We ran DFT-HSE06 on a thin film exposing the (10-10) face of Zr3Mn3Ge2Si (thickness ≈ 11 Å, indices referred to the ordered cell, Ga substituted for the outermost Ge) and found that its average DOS within approximately ±0.2 eV of the Fermi level is 0.346 states/eV per atom, its near-E_F spin polarization is 1.72 % and its maximum site-projected spin moment is 3.822 μB.
We ran DFT-HSE06 on the Ge3SeTe2(11-20) surface (space group P3m1) (6.1 Å slab) and found that its electron affinity is 4.20 eV.